First-principles data

When K2TeBr4I2 in I4/m (-3% biaxial strain in the (001) plane) is calculated with PBEsol, the static permittivity is 10.1.
We ran LDA on Sn2S3 in C2/m and found that its density of states within about 0.2 eV of the Fermi level is 0.268 states/eV per atom.
When LaZr₂Ir₂ in I4/mmm, tetragonal (pressure: 1 GPa) is calculated with HSE06, the volume is 22.5 Å³/atom.
When BaSbAsO₆ in P312, trigonal is calculated with r²SCAN, the lowest optical phonon at the zone centre (negative if imaginary) is 93.96 cm⁻¹, the mean lattice thermal conductivity at 300 K is 8.013 W/(m K), the lattice thermal conductivity across the c axis at 300 K is 9.767 W/(m K), the lattice thermal conductivity along the c axis at 300 K is 4.505 W/(m K) and the mean lattice thermal conductivity at 300 K with a single isotope of each element is 8.062 W/(m K).
When InGa₃NP₂As in Pmm2, orthorhombic ((001) biaxial strain, ε = +1.5%) is calculated with r²SCAN, the computed band gap is 0.31 eV.
When La2TaNbS8 in C2 is calculated with HSE06, the hole mass (harmonic mean over directions) is 0.463 m_e.
We ran LDA on YNi3ZnAl in P2/m and found that its density of states within about 0.2 eV of the Fermi level is 0.688 states/eV per atom.
We ran r²SCAN on BiSbO4 in I41/a and found that its density is 8.019 g/cm³, its mean distance to the nearest neighbour is 1.986 Å, its lattice constant a is 5.334 Å, its lattice constant c is 11.49 Å and its mean distance from Sb to its 4 nearest neighbours is 1.900 Å.
We ran HSE06 on Ta₂HfSi₂C₅ in P3m1, trigonal and found that its density of states within about 0.2 eV of the Fermi level is 0.155 states/eV per atom.
When TiIr in Cmmm, orthorhombic ((001) biaxial strain, ε = +1.5%) is calculated with HSE06 (remark: without LO-TO splitting), the top optical phonon is 309 cm-1.
When Al3Cu2 in I4/mmm (at 4 GPa) is calculated with r²SCAN, the computed band gap is 0.00 eV.
We ran HSE06 on Ag4SrSb2 in R-3m and found that its energy of formation is -0.39 eV/atom.
When CdZn₄Te₄S in I4̄, tetragonal is calculated with PET-MAD-S 1.6 (machine-learned potential), the energy of formation is -0.64 eV/atom.
We ran PBEsol on wurtz-stannite Cu₂CdSiSe₄ (+3% uniaxial deformation along [010]) and found that its energy relative to the unstrained cell is 4.115 meV/atom and its uniaxial stress, positive in tension is 2.024 GPa.
When In2Al2PAs3 in R3m is calculated with r²SCAN (remark: without LO-TO splitting), the top optical phonon is 423 cm-1.
We ran LDA (VWN) on Ga₂PN in P4/mmm, tetragonal and found that its density of states within about 0.4 eV of the Fermi level is 0.399 states/eV per atom.
We ran rVV10 on MnGe2I6 in C2/m and found that its net moment is 0.56 μB/atom.
We ran MACE-MPA-0+D3(BJ) (machine-learned potential) on Li₂Tl₂STe₃ in C2, monoclinic and found that its volume is 29.7 Å³/atom.
When MnRh₂Ga in Fm3̄m, cubic is calculated with HSE06, the net moment is 1.19 μB/atom.
We ran HISS on Nb3Ru4Ir in I4/mmm and found that its volume is 15.0 Å³/atom.
We ran r²SCAN on Zn6S2SeTe3 in P3m1 and found that its volume is 24.5 Å³/atom.
When K₂MnI₅Br in I4mm, tetragonal is calculated with HSE06, the computed band gap is 0.00 eV.
When Pb₂CdSn₃Te₆ in C2/m, monoclinic is calculated with PBEsol, the bulk modulus is 47 GPa.
We ran r²SCAN on NbCu2 in I4/mmm (on the lattice of NbPt2) and found that its lowest optical phonon at the zone centre (negative if imaginary) is 126.0 cm⁻¹.